Calculations on Ca3GeTe4 (R3m) with rev-vdW-DF2 yield a formation energy per atom of -1.3 eV per atom. Calculations on strontium gallate (I-4) with hybrid DFT (HSE06) yield a formation energy per atom of -2.3 eV per atom. Calculations on scandium aluminum carbide (ScAl3C3) (R3m) with DFT (r2SCAN) yield a formation energy per atom of -0.5 eV per atom. Calculations on Heusler Cu2MnIn with DFT (r2SCAN) yield a formation energy per atom of -0.1 eV per atom. Calculations on the Lu-Mg-Os compound Lu2MgOs (P4/mmm) with DFT-PBEsol yield a formation energy per atom of -0.2 eV per atom. Experimentally, ZrCl2 (phase not stated) has a formation enthalpy of -120 kcal/mol (single crystal, 298.15 K). Calculations on 3R-zirconium dichloride (R3m) with r²SCAN+D4 yield a formation energy per atom of -2.0 eV per atom. With hybrid DFT (HSE06), we obtain for Rb2KInF6 (Fm-3m) a formation energy per atom of -2.8 eV per atom. Calculations on CsY(SO3)2 (Pa-3) with DFT (r2SCAN) yield a formation energy per atom of -2.2 eV per atom.